Calculated properties

We ran DFT (r2SCAN) on interstitial Ti in monoclinic HfO2 (P21/c) (charge 0, atom: O with 1 Ti at 2.06 Å and 3 Hf at 2.09 to 2.16 Å, 2.1 Å from the defect) (remark: the ground state's spin is unsure) and found that its ground-state partial charge on oxygen from Bader analysis is -1.33 e and its Δq_Bader(O) relative to the pristine bulk is -0.04 e.

We ran r2SCAN on r2SCAN+rVV10 geometries on a surface O atom (bonded to 2 La, and to Hf of the adsorbate; 0.2 Å below the adsorbate-free surface's top heavy atom) beside the adsorbed product of the step O-H* + Hf(NEtMe)4 → O-Hf(NEtMe)3* + HNEtMe on hydroxylated hexagonal La2O3(0001), with 10.0 OH per nm² (coverage 0.83 per nm²) (remark: one of several forms of this termination; the surface is metastable, as it has a lower form; the product may have lower forms) and found that its initial-state Bader charge of O (no core hole) is -1.30 e.

We ran r2SCAN on r2SCAN+rVV10 geometries on a surface O atom (bonded to 3 Zr, and to Ti of the adsorbate; 1.1 Å below the adsorbate-free surface's top heavy atom) beside reacted Ti(OiPr)4 (split into C9H21O3Ti (on O and Zr) and C3H7O (on Zr)) on clean monoclinic ZrO₂(-111) surface (coverage 0.56 per nm²) (remark: other products may be lower) and found that its initial-state Bader charge of O (no core hole) is -1.33 e and its QTAIM charge of O in the presence of the core hole, including the hole's charge is -0.83 e.

We ran r2SCAN on r2SCAN+rVV10 geometries on an O atom (bonded to W; accepting an H bond from O) of intact adsorbed WOCl4 on (0001)-oriented α-Al₂O₃ with its surface hydroxylated to 15.3 bridging OH per nm² (coverage 0.73 per nm²) (remark: a bond of the surface opens; less sure, as electrons probably drifted into a level that the hole pulls down) and found that its QTAIM charge of O in the presence of the core hole, including the hole's charge is -0.55 e and its Bader electrons gained by the adsorbate upon core-hole creation (overestimates the charge transfer) is 0.26.